Computed values

H interstitial in amorphous In-Ga-Sn-O (In:Ga:Sn = 4:1:1), mean over O sites coordinated by 3 In and 1 Ga by r²SCAN (remark: a learned potential made the glass; not checked against measurements) -> ΔE vs the average O site for the +1 charge state 0.16 eV
interstitial H in amorphous In-Hf-Zn oxide (In:Hf:Zn = 3:1:2), mean over O sites bonded to 2 In + 1 Zn by r²SCAN (remark: a learned potential made the glass; not checked against measurements) -> ΔE vs the average O site for the +1 charge state -0.39 eV
hydrogen interstitial (H_i) in amorphous In-Hf oxide with In:Hf = 5:1, mean over O sites coordinated by 2 In and 2 Hf by r²SCAN (remark: a learned potential made the glass; not checked against measurements) -> ΔE vs the average O site for the +1 charge state 0.02 eV
H interstitial in amorphous In-Si-Zn-O (In:Si:Zn = 3:1:2), mean over O sites coordinated by 3 In and 1 Zn by r²SCAN (remark: a learned potential made the glass; not checked against measurements) -> ΔE vs the average O site for the +1 charge state -0.10 eV